DFT results

Y2MgSb4 in P-4m2
functional: r2SCAN+rVV10
interband contribution to ε_2 at 3 eV: 13
interband contribution to ε_2 at 5 eV: 9.4